Calculated properties

adsorbed AlCl3 on rutile SnO2(110) after fluorination to 4.7 terminal plus 4.7 bridging F per nm² (coverage 0.78 per nm², intact) was studied in r2SCAN+rVV10 (remark: the gap nearly closes, so it's sensitive to the cell and method; at best metastable, as a reacted form is lower in r2SCAN+rVV10), where its shortest Al(adsorbate)-F(surface) bond length equals 1.84 Å and its largest change in d(Al–Cl) from the free to the adsorbed molecule equals 0.052 Å. Within r2SCAN+rVV10, AlCl3 adsorbed on β-Si3N4(0001) carrying 6.0 F atoms and 6.0 NH groups per square nanometre (coverage 0.67 per nm², intact) is found to have a shortest Al(adsorbate)-F(surface) bond length of 1.88 Å and a largest change in d(Al–Cl) from the free to the adsorbed molecule of 0.035 Å.